crystal; space group; theory; computed bandgap [eV]
YScZnNi; F-43m, No. 216; HSE06 hybrid DFT; 0.00